Simulation summary

Al2PAs (space group P21/m)
functional: DFT-HSE06
theoretical smallest direct gap: 1.022 eV